[SOGGA11-X] Ga2GeS (I-42d, No. 122): volume = 22.5 Å³/atom
[r2SCAN] Ru2AlSi (P4/mmm), Ir substituting for Ru, 1 in 16: lattice constant a = 2.935 Å, lattice constant c = 5.909 Å, mean distance from the doped site to its 14 nearest neighbours = 2.725 Å, change in volume per atom = 0.100 %
[PBEsol] Cs2LiFeCl6 (Fm-3m, No. 225) (remark: not the ground state; doubtful): hole mass (harmonic mean over directions) = 1.069 m_e
[BEEF-vdW] As2SeSBr2 (Pm, No. 6): volume = 29.1 Å³/atom
[vdW-DF2] AuSn2(001) surface (C2/c, No. 15), 4.3 Å film: calculated band gap = 0.00 eV; vs measured: bulk AuSn2 (Pbca): band gap = 0 eV (a metal, no gap)
[r2SCAN] SrNiAl2(001) surface (Cmcm, No. 63), 10.7 Å film (remark: doubtful): density of states within about 0.2 eV of the Fermi level = 0.565 states/eV per atom
[r2SCAN] ordered GaAs0.4Sb0.6(100) surface (I-4m2, No. 119), 6.3 Å film: surface energy = 0.63 J/m2
[SCAN] ordered In0.75Ga0.25Se, 2D sheet (remark: doubtful): ionization energy = 6.21 eV
[PET-OMat-S (machine-learned potential)] L21 Co2MnGa, titanium replacing gallium (Ti_Ga), 1 in 8: substitution energy = -0.14 eV
[PBEsol] Ti2CO, (110) slab, about 8 Å thick, with Mn for the outermost Ti: density of states within about 0.2 eV of the Fermi level = 0.424 states/eV per atom, spin polarisation near the Fermi level = -0.93 %, largest spin moment on one atom = 1.353 μB
[PBEsol] Sr2TcO4, (001) slab, about 13 Å thick, with Ba for the outermost Sr: density of states within about 0.2 eV of the Fermi level = 0.312 states/eV per atom
[MS-B86bl] ordered Cs0.5K1.5H2SSe (P1, No. 1): formation energy = -0.74 eV/atom